Calculated properties

* ordered Mg0.25Zn0.75O [P-4m2]: vdW-DF2 formation enthalpy -2.06 eV per atom
* Zr2Pt2GaBi [I-42d]: PET-OMat-S (machine-learned potential) formation enthalpy -0.86 eV per atom
* SrPtH4 [Immm]: MS2 (remark: doubtful: it includes the strain energy of another functional's geometry) formation enthalpy -0.53 eV per atom
* hexagonal Pt2Si: revTPSS (remark: doubtful: it includes the strain energy of another functional's geometry) formation enthalpy -0.67 eV per atom [experimental value: Pt2Si (I4/mmm): formation enthalpy -213 kJ/mol (298 K)]
* Fe6AlGe [P4/mmm]: PET-OMat-S (machine-learned potential) formation enthalpy -0.15 eV per atom
* ordered Zn0.5Cd0.5SnPAs [C2]: rev-vdW-DF2 (remark: doubtful: it includes the strain energy of another functional's geometry) formation enthalpy -0.11 eV per atom
* Mg2Zn2STe3 [Pmm2]: MACE-MPA-0 (machine-learned potential) formation enthalpy -0.76 eV per atom
* ZrMoGeS6 [P3m1]: DFT (LDA) formation enthalpy -0.91 eV per atom
* Ag2ZnSn [Cmmm]: DFT (PBEsol) formation enthalpy 0.07 eV per atom
* In4AuSb2As3 [Imm2]: MACE-MPA-0 (machine-learned potential) formation enthalpy -0.12 eV per atom
* ordered Cs0.5Na0.5CdAs [P-3m1]: hybrid DFT (HSE06) formation enthalpy -0.44 eV per atom
* Co2NiAl3 [P4/mmm]: mBEEF formation enthalpy -0.71 eV per atom